Calculations on a (10-10)-oriented surface of hexagonal MnNa6Te4 (space group P6_3mc) with r2SCAN+rVV10 yield a VBM depth below vacuum of 3.80 eV.